Calculated properties

DFT-PBEsol run on Pb2MoWO8 [I-4], on the lattice of Ba2MoWO8 finished: hole effective mass m_h* harmonically averaged over directions = 1.747 m₀
DFT-PBEsol run on wurtzite-stannite copper cadmium germanium sulfide [Pmn21, no. 31], uniaxial strain ∥ [001]: -0.8% finished: hole effective mass m_h* harmonically averaged over directions = 0.327 m₀, E_strain = 0.502 meV per atom, uniaxial stress (tension positive) = -0.957 GPa
DFT-r2SCAN run on MnKFrF5 [Pmmm, no. 47] (remark: doubtful) finished: hole effective mass m_h* harmonically averaged over directions = 2.650 m₀
DFT (LDA) run on Cs2BiSbO4 [C2] finished: hole effective mass m_h* harmonically averaged over directions = 3.736 m₀
DFT-PBEsol run on Bi2Si2O7 [C2/m, no. 12], (001) plane strained biaxially by +1%, remaining dimensions unchanged finished: hole effective mass m_h* harmonically averaged over directions = 0.889 m₀, E_strain = 1.923 meV per atom, direction-averaged in-plane stress σ_ip (positive for tension) = 2.619 GPa
PBEsol+SOC run on AlGaSTeSe [P1, no. 1] finished: hole effective mass m_h* harmonically averaged over directions = 0.520 m₀
DFT-r2SCAN run on RhSrO6Cl [P312, no. 149] finished: hole effective mass m_h* harmonically averaged over directions = 2.546 m₀
rVV10 run on CdPb3SSe3 [Imm2, no. 44], uniaxial strain ∥ [100]: +2% (remark: doubtful) finished: hole effective mass m_h* harmonically averaged over directions = 0.246 m₀
DFT-r2SCAN run on CdBa4O5 [I4/m, no. 87] (remark: doubtful) finished: hole effective mass m_h* harmonically averaged over directions = 2.521 m₀
DFT-PBEsol run on Fr3HI2 [P-3m1, no. 164] (remark: doubtful) finished: hole effective mass m_h* harmonically averaged over directions = 6.151 m₀
DFT-PBEsol run on ordered Ba0.25Ca0.75S [Cmmm, no. 65] finished: hole effective mass m_h* harmonically averaged over directions = 0.506 m₀
WC run on Rb2TeCl4Br2 [I4/mmm], on the lattice of Cs2TeCl4Br2 finished: hole effective mass m_h* harmonically averaged over directions = 1.740 m₀
DFT-r2SCAN run on Al2In3P3Sb2 [Imm2, no. 44], uniaxial strain ∥ [100]: +1% finished: hole effective mass m_h* harmonically averaged over directions = 0.199 m₀, E_strain = 0.736 meV per atom, uniaxial stress (tension positive) = 0.884 GPa
DFT-r2SCAN run on Bi4SrBaO12 [C2/m, no. 12], +0.8% isotropic strain within the (001) plane (remark: doubtful) finished: hole effective mass m_h* harmonically averaged over directions = 4.230 m₀
mBEEF run on Sc4In3N7 [I4/mmm], at 3 GPa finished: hole effective mass m_h* harmonically averaged over directions = 0.500 m₀, median photon energy of the optical transitions = 5.628 eV
TASK run on LuCuTe2 [R-3m, no. 166] finished: hole effective mass m_h* harmonically averaged over directions = 0.283 m₀
GAM run on strontium hexafluorozirconate [R-3, no. 148] (remark: doubtful) finished: hole effective mass m_h* harmonically averaged over directions = 6.310 m₀
DFT-r2SCAN run on BP [P42/mnm] finished: hole effective mass m_h* harmonically averaged over directions = 0.360 m₀
TASK run on USrMg2O6 [R-3, no. 148] (remark: doubtful) finished: hole effective mass m_h* harmonically averaged over directions = 2.977 m₀
DFT-PBEsol run on TlKI2 [R-3m, no. 166], pressurized to 6 GPa finished: hole effective mass m_h* harmonically averaged over directions = 0.529 m₀
DFT (LDA) run on AlGaTe3 [Cmc21, no. 36] finished: hole effective mass m_h* harmonically averaged over directions = 0.506 m₀
DFT-PBEsol run on Zn4Cd6SeSTe8 [P1], +1% biaxial strain in the (001) plane, other dimensions held finished: hole effective mass m_h* harmonically averaged over directions = 0.154 m₀, E_strain = 1.604 meV per atom, direction-averaged in-plane stress σ_ip (positive for tension) = 1.020 GPa
DFT-r2SCAN run on Ga4In2Te5Se [Cm, no. 8] finished: hole effective mass m_h* harmonically averaged over directions = 0.391 m₀
TASK run on Cs3SO4H [P-43m, no. 215], uniaxial strain ∥ [111]: +2% finished: hole effective mass m_h* harmonically averaged over directions = 0.715 m₀
MGGAC run on GaCd2LiS4 [I-4, no. 82] finished: hole effective mass m_h* harmonically averaged over directions = 0.596 m₀
DFT-PBEsol run on BaS6 [C2/c, no. 15] finished: hole effective mass m_h* harmonically averaged over directions = 0.543 m₀
r2SCAN+D4 run on delafossite CuLaO2 [R-3m, no. 166], -1.6% isotropic strain within the (10-10) plane (remark: doubtful) finished: hole effective mass m_h* harmonically averaged over directions = 1.958 m₀
DFT-HSE06 run on Zn3PbSSe3 [Pmm2, no. 25], uniaxial strain ∥ [010]: +1.5% (remark: doubtful) finished: hole effective mass m_h* harmonically averaged over directions = 0.686 m₀
rev-vdW-DF2 run on antimony(III) sulfide [P21/m, no. 11] finished: hole effective mass m_h* harmonically averaged over directions = 0.431 m₀, median photon energy of the optical transitions = 2.705 eV
r2SCAN+D3(BJ) run on C4H5ClN2O4 [P21/c, no. 14], pressurized to 1.5 GPa (remark: doubtful) finished: hole effective mass m_h* harmonically averaged over directions = 7.362 m₀
WC run on LiAg2SbS4 [I-42m, no. 121] (remark: doubtful: the gap is so narrow that the bands may be inverted) finished: hole effective mass m_h* harmonically averaged over directions = 0.231 m₀
DFT-r2SCAN run on Cd3Hg2S3Se2 [Imm2, no. 44] finished: hole effective mass m_h* harmonically averaged over directions = 0.190 m₀